Computed values

We ran r2SCAN on an O atom (bonded to 2 Ga and 1 Zn; 3.62 Å from the defect) at interstitial H (charge -1; as a hydroxyl; nearest metals Zn at 2.4 Å, Ga at 2.4 Å, Ga at 2.9 Å, Ga at 3.1 Å and Ga at 3.6 Å) in amorphous ternary oxide containing gallium and zinc in a mole ratio of 5 to 1 (remark: such values missed their lab check; a learned potential made the glass; metals trap two of the electrons, and in HSE06 such forms are almost never as stable as charge +1; includes a lasting rearrangement of the glass) and found that its ¹⁷O NMR quadrupolar coupling parameter C_Q is -5.46 MHz and its EFG tensor asymmetry is 0.69.

We ran HSE06 on r2SCAN geometries on an O atom (bonded to 3 In and 1 Zn at 2.03 to 2.34 Å) in amorphous ternary oxide containing indium and zinc in a mole ratio of 1 to 2 (quenched structure 1, no defects) (remark: such values missed their lab check; a learned potential made the glass) and found that its ¹⁷O NMR quadrupolar coupling parameter C_Q is 2.49 MHz.

We ran LAK on r2SCAN geometries on an O atom (bonded to 1 In and 2 Ga at 1.85 to 2.14 Å) in reduced-density amorphous InGaZnO4 (ρ = 5.24 g cm⁻³) (quenched structure 7, no defects) (remark: such values missed their lab check; a learned potential made the glass) and found that its ¹⁷O NMR quadrupolar coupling parameter C_Q is 5.32 MHz.

When an O atom (bonded to 3 In; 3.37 Å from the defect) at an O vacancy (charge 0; the missing O was bonded to 2 In and 2 Zn; nearest metals In at 1.4 Å, Zn at 1.8 Å, Zn at 2.6 Å, In at 2.6 Å and Zn at 3.1 Å) in a-InGaZnO (In:Ga:Zn = 5:1:3) is calculated with HSE06 on r2SCAN geometries (remark: such values missed their lab check; a learned potential made the glass; the sign means little, as η is near 1), the ¹⁷O NMR quadrupolar coupling parameter C_Q is -4.12 MHz.

When an O atom (bonded to 4 In; 3.12 Å from the defect) at an O vacancy holding two H (charge +2; as one H on metal and a hydroxyl; the missing O was bonded to 4 In; nearest metals In at 2.0 Å, In at 2.1 Å, In at 2.4 Å, In at 2.6 Å and In at 3.5 Å) in amorphous ternary oxide containing indium and zinc in a mole ratio of 1 to 1 is calculated with r2SCAN (remark: such values missed their lab check; a learned potential made the glass), the ¹⁷O NMR quadrupolar coupling parameter C_Q is 1.42 MHz and the EFG tensor asymmetry is 0.35.

When an O atom (bonded to 1 In and 3 Zn; 2.55 Å from the defect) at an O vacancy holding two H (charge +2; as one H on metal and a hydroxyl; the missing O was bonded to 1 In and 3 Zn; nearest metals Zn at 1.8 Å, In at 2.0 Å, Zn at 2.4 Å, Zn at 2.4 Å and In at 3.6 Å) in a-InGaZnO (In:Ga:Zn = 5:1:6) is calculated with r2SCAN (remark: such values missed their lab check; a learned potential made the glass; includes a lasting rearrangement of the glass), the ¹⁷O NMR quadrupolar coupling parameter C_Q is 3.76 MHz and the EFG tensor asymmetry is 0.62.

We ran LAK on r2SCAN geometries on an O atom (bonded to 3 Ga; 3.75 Å from the defect) at interstitial H (charge -1; as H on metal; nearest metals Ga at 1.6 Å, Ga at 2.1 Å, Ga at 2.8 Å, Ga at 2.8 Å and Ga at 3.5 Å) in Ga2O3 in the amorphous state (remark: such values missed their lab check; a learned potential made the glass; usually not the lowest form at this charge) and found that its ¹⁷O NMR quadrupolar coupling parameter C_Q is 5.47 MHz.

We ran LAK on r2SCAN geometries on an O atom (bonded to 2 In and 2 Zn at 1.94 to 2.17 Å) in amorphous In-Ga-Zn oxide (In:Ga:Zn = 4:2:3) (defect-free, quenched sample 2) (remark: such values missed their lab check; a learned potential made the glass) and found that its ¹⁷O NMR quadrupolar coupling parameter C_Q is 3.41 MHz.

When an O atom (bonded to 1 In, 1 Ga and 1 Zn at 1.80 to 2.15 Å) in a-InGaZnO (In:Ga:Zn = 2:2:1) (quenched structure 7, no defects) is calculated with HSE06 on r2SCAN geometries (remark: such values missed their lab check; a learned potential made the glass; the sign means little, as η is near 1), the ¹⁷O NMR quadrupolar coupling parameter C_Q is 4.97 MHz.

When an O atom (of a hydroxyl; neighbours Ga at 1.89 Å (which has 4 O), In at 2.22 Å (6 O); H at 0.966 Å; 0.97 Å from the defect) at interstitial H (charge +1; as a hydroxyl; nearest metals Ga at 2.5 Å, In at 2.7 Å, In at 3.0 Å, In at 3.3 Å and Zn at 3.5 Å) in amorphous In-Ga-Zn oxide (In:Ga:Zn = 2:1:1) is calculated with LAK on r2SCAN geometries (remark: such values missed their lab check; a learned potential made the glass; the sign means little, as η is near 1), the ¹⁷O NMR quadrupolar coupling parameter C_Q is -6.42 MHz and the EFG tensor asymmetry is 0.91.

We ran LAK on r2SCAN geometries on an O atom (bonded to 2 In and 1 Ga at 1.84 to 2.15 Å) in a-InGaZnO (In:Ga:Zn = 1:3:2) (quenched structure 2, no defects) (remark: such values missed their lab check; a learned potential made the glass) and found that its ¹⁷O NMR quadrupolar coupling parameter C_Q is 5.21 MHz.

When an O atom (bonded to 2 In and 2 Zn; 3.87 Å from the defect) at an O vacancy holding one H (charge -1; as H on metal; the missing O was bonded to 1 In and 3 Zn; nearest metals Zn at 2.0 Å, Zn at 2.1 Å, Zn at 2.4 Å, In at 2.5 Å and Zn at 3.1 Å) in amorphous ternary oxide containing indium and zinc in a mole ratio of 1 to 3 is calculated with LAK on r2SCAN geometries (remark: such values missed their lab check; a learned potential made the glass; it may ionize in a larger cell; metals trap two of the electrons, and in HSE06 such forms are almost never as stable as charge +1; includes a lasting rearrangement of the glass), the ¹⁷O NMR quadrupolar coupling parameter C_Q is 3.18 MHz.